First-principles data

We ran PET-MAD-S 1.6 (machine-learned potential) on AgBiCr2O8 (I-4) (strained +5.4% in shear between [100] and [001]) and found that its energy relative to the unstrained cell is 1.952 meV/atom and its shear stress is 1.109 GPa.
We ran PET-OMat-S (machine-learned potential) on D022 VPt3 (I4/mmm) (-3% uniaxial strain along [110], other dimensions held) and found that its energy relative to the unstrained cell is 19.37 meV/atom and its uniaxial stress, positive in tension is -14.64 GPa.
When Si4Ge3Sn (Pm) (-2% biaxial strain in the (001) plane) is calculated with GFN1-xTB (tight binding), the energy relative to the unstrained cell is 7.928 meV/atom and the mean in-plane stress, positive in tension is -2.484 GPa.
We ran PET-OMat-S (machine-learned potential) on a sheet of Hf2ZrS4Se2 (+3.2% uniaxial strain along a shortest lattice vector, other dimensions held) and found that its energy relative to the unstrained cell is 8.596 meV/atom and its uniaxial stress, positive in tension is 2.121 N/m.
We ran rigid-ion Morse (force field) on MgZn5O6 (P3m1) (+1% (0001) biaxial strain) and found that its energy relative to the unstrained cell is 1.204 meV/atom and its mean in-plane stress, positive in tension is 1.611 GPa.
We ran PET-MAD-S 1.6 (machine-learned potential) on RuCu3Al8 (C222) (+1% biaxial strain in the (010) plane) and found that its energy relative to the unstrained cell is 1.509 meV/atom and its mean in-plane stress, positive in tension is 1.606 GPa.
We ran PET-OMAD-S+D3(BJ) (machine-learned potential) on a 2D form of WMoSe3Te (uniaxial strain εyy = -0.75%, y in-plane and ⊥ shortest lattice vector) and found that its energy relative to the unstrained cell is 0.589 meV/atom and its uniaxial stress, positive in tension is -0.816 N/m.
When a 2D form of TiTaS2Te2 (both in-plane lattice constants changed by -1%) is calculated with SevenNet-l3i5 (machine-learned potential), the energy relative to the unstrained cell is 1.458 meV/atom and the mean in-plane stress, positive in tension is -0.658 N/m.
When anatase TiO2 (+1.2% (001) biaxial strain) is calculated with DFT-PBE, the energy relative to the unstrained cell is 2.637 meV/atom and the mean in-plane stress, positive in tension is 3.158 GPa.
We ran Stillinger-Weber (force field) on wurtzite ZnSe (P63mc) (+1.6% uniaxial strain along [0001], other dimensions held) and found that its energy relative to the unstrained cell is 1.919 meV/atom and its uniaxial stress, positive in tension is 1.713 GPa.
When Pb3HfNb2O9 (Cmmm) (+1% (001) biaxial strain) is calculated with PET-OMat-S (machine-learned potential), the energy relative to the unstrained cell is 2.894 meV/atom and the mean in-plane stress, positive in tension is 3.215 GPa.
When Na2SiO3 (Cmc21) (+2% (010) biaxial strain, out-of-plane dimension fixed) is calculated with WC, the energy relative to the unstrained cell is 4.551 meV/atom and the mean in-plane stress, positive in tension is 2.684 GPa.
We ran PET-OMat-S (machine-learned potential) on Mn2SeTe (Cm) (+2% (010) biaxial strain) (remark: doubtful) and found that its energy relative to the unstrained cell is 4.488 meV/atom and its mean in-plane stress, positive in tension is 1.170 GPa.
We ran DFT (r2SCAN) on a sheet of GaS (+4.8% biaxial strain in its plane) and found that its energy relative to the unstrained cell is 41.70 meV/atom and its mean in-plane stress, positive in tension is 4.574 N/m.
When GeSSe (P3m1) (-2.4% biaxial strain in the (0001) plane, other dimensions held) is calculated with PBE+D3, the energy relative to the unstrained cell is 12.38 meV/atom and the mean in-plane stress, positive in tension is -4.002 GPa.
We ran DFT (r2SCAN) on Sn2Si3 (Cm) (+2% biaxial strain in the (001) plane) and found that its energy relative to the unstrained cell is 8.303 meV/atom and its mean in-plane stress, positive in tension is 2.576 GPa.
We ran SevenNet-l3i5 (machine-learned potential) on Os2P2NCl (Pc) (uniaxially strained by -0.75% along [010]) and found that its energy relative to the unstrained cell is 0.378 meV/atom and its uniaxial stress, positive in tension is -1.134 GPa.
When Rb2NiTe2 (Immm) (uniaxially strained by -1% along [010]) is calculated with DFT-PBE, the energy relative to the unstrained cell is 0.299 meV/atom and the uniaxial stress, positive in tension is -0.275 GPa.
We ran MACE-MPA-0 (machine-learned potential) on CoNi3Cu2Sn2 (Pm) (+0.8% (010) biaxial strain) and found that its energy relative to the unstrained cell is 1.238 meV/atom and its mean in-plane stress, positive in tension is 1.820 GPa.
We ran WC on NaAg4Br5 (C2/m) (+2.4% biaxial strain in the (001) plane, other dimensions held) and found that its energy relative to the unstrained cell is 8.512 meV/atom and its mean in-plane stress, positive in tension is 2.288 GPa.
We ran PET-OMat-S (machine-learned potential) on AlBN2 (P3m1) (-1.5% biaxial strain in the (0001) plane) and found that its energy relative to the unstrained cell is 7.235 meV/atom and its mean in-plane stress, positive in tension is -9.603 GPa.
We ran MACE-MPA-0 (machine-learned potential) on Nb2W3C2N3 (P-6m2) (+2% biaxial strain in the (0001) plane) and found that its energy relative to the unstrained cell is 13.85 meV/atom and its mean in-plane stress, positive in tension is 9.948 GPa.
We ran PET-OMAD-S (machine-learned potential) on Zr2CS MAX phase (+1.2% (11-20) biaxial strain) and found that its energy relative to the unstrained cell is 4.248 meV/atom and its mean in-plane stress, positive in tension is 3.744 GPa.
We ran SevenNet-l3i5 (machine-learned potential) on CoNiSi2 (Pmn21) (strained +3.38% in shear between [001] and [010]) (remark: doubtful: it relaxed to a cell whose proportions differ from the given one's by over 8%) and found that its energy relative to the unstrained cell is 2.687 meV/atom and its shear stress is 2.209 GPa.